Crystal  Space group  Theory  Remark  Result
Al3As2Sb  P3m1  DFT-PBEsol  -  directional harmonic mean hole mass ⟨1/m_h*⟩⁻¹ 0.225 m0; G_VRH 34.82 GPa; modulus of elasticity (Hill average) 88.46 GPa; C11 116.4 GPa; C12 40.15 GPa
CdO6SeTi  P312  mTASK  doubtful  directional harmonic mean hole mass ⟨1/m_h*⟩⁻¹ 1.860 m0
LaPSSr  R3m  TM  -  directional harmonic mean hole mass ⟨1/m_h*⟩⁻¹ 0.679 m0
gallium arsenate  I-4  TASK  -  directional harmonic mean hole mass ⟨1/m_h*⟩⁻¹ 3.674 m0